| crystal | system | functional | remark | adsorption Gibbs free energy ΔG<sub>ads</sub>(T, p) at T = 200 °C and p = 10 Pa, harmonic approximation [eV] | adsorption Gibbs free energy ΔG<sub>ads</sub>(T, p) at T = 300 °C and p = 10 Pa, harmonic approximation [eV] | adsorption Gibbs free energy ΔG<sub>ads</sub>(T, p) at T = 400 °C and p = 10 Pa, harmonic approximation [eV] |
|---|---|---|---|---|---|---|
| CO<sub>2</sub> adsorbed on the Ni/Si-terminated NiSi(111) surface | - | rev-vdW-DF2 | this method missed its lab check on binding energies | 0.27 | 0.51 | 0.75 |
| NO on the Mo/Si-terminated (110) surface of tetragonal MoSi<sub>2</sub> | - | optB88-vdW//rev-vdW-DF2 | the same calculation in rev-vdW-DF2 missed its lab check on binding energies; some starts fell apart, so it may be short-lived | -1.91 | -1.65 | -1.39 |
| Al(N(CH<sub>3</sub>)<sub>2</sub>)2(Me-amd) on Al/Sc-terminated Al<sub>3</sub>Sc(111) | Me-amd: N,N'-dimethylacetamidinate | rev-vdW-DF2 | this method missed its lab check on binding energies | -0.11 | 0.24 | 0.58 |
| Ni(dmap)2 adsorbed on Al/Ni-terminated NiAl(110) | dmap: 1-dimethylamino-2-propoxide | optB88-vdW//rev-vdW-DF2 | the same calculation in rev-vdW-DF2 missed its lab check on binding energies | -0.96 | -0.69 | -0.41 |